First-principles data

Crystal & System & Method & Remark & Barrier height referenced to the adsorbed state [eV] & ETS relative to separated reactants [eV] & Backward reaction barrier [eV] \\
\hline
clean silicon (001) 2×1 surface with one phosphorus atom in the nearest like top-layer site not bonded to the site & reaction BH3(g) → BH2* + H* (dissociative adsorption) at the two atoms of one dimer (bare Si and bare Si), 2.36 nm² slab cell & rev-vdW-DF2//r2SCAN+rVV10 & r2SCAN+rVV10 missed its lab check on barriers & 0.06 & -1.93 & 0.05 \\